Computed values

| crystal | space group | system | theory | remark | result |
|---|---|---|---|---|---|
| MgMnSe2 | P4/mmm | at 2.5 gigapascals | r²SCAN | not the ground state | net spin moment 1.2 μB per atom |
| Hf3TiC2S2 | P-3m1 | +2.4% biaxial strain in the (0001) plane, other dimensions held | PBEsol | - | theoretical energy gap 0.0 eV |